Calculated properties

[PET-MAD, by classical dynamics at 300 K] Ca2MgSi2O7 (space group P-421m), temperature: 1600: linear thermal expansion coefficient at 300 K from molecular dynamics with a universal interatomic potential = 12.2 10⁻⁶/K